Computed values

Task: estimate the HSE (25% exact exchange in Si, 33% in Ge) defect energies with mass action result for Ge grown at 850 °C and doped with Ga to 10^20.02 cm⁻³ (remark: an upper limit).
Answer: log10(compensating charge concentration [cm^-3]) 12

Q: What does r2SCAN+rVV10 give for the (112̄0) face of YAH (YAlO₃)?
A: The surface formation energy is 1.27 J m⁻².

Task: estimate the DFT (r2SCAN) result for Tl₂CuRhCl₆ [R3].
Answer: E_form -0.96 eV per atom

Task: estimate the PET-MAD, by classical dynamics result for NaCaYCl₆ [R3] (element: Na, temperature: 600, vacancies: 2) (remark: an upper limit).
Answer: base-10 logarithm of the sodium tracer diffusivity D* (or its upper bound) at 600 K and 2% vacancies on the Na sublattice, by MD using a universal MLIP -7.78 cm²/s and log₁₀ Na-ion conductivity (or upper bound) at 600 K with 2% Na vacancies from MD with a universal interatomic potential -3.73 S/cm